crystal & space group & case & theory & remark & principal ²³Na hyperfine value (smallest in size) [MHz] & principal ²³Na hyperfine value (middle in size) [MHz] & principal ²³Na hyperfine value (largest in size) [MHz] \\
\hline
alpha-quartz SiO$_2$ & P3$_2$21 & Si-site Al neighboring the Na interstitial, charge +1, spin 1/2, about C1 symmetry, nucleus: Na with 6 O at 2.18 to 2.55 Å, part of the defect, 3.45 Å from the atom with the most spin & HSE06 hybrid DFT & HSE06, which gave the structure, may spread the hole too far; the isotropic part lacks core polarization & -0.29 & -0.47 & 0.72 \\